First-principles data

compound & space group & method & remark & energy of mixing from GeSi2N4 and HfSi2N4 in the Pm structure [meV/atom] \\
\hline
HfGeSi4N8 & Pm & PET-OMAD-S (machine-learned potential) & doubtful: the cell and its end members may not have kept one structure & 21.20 \\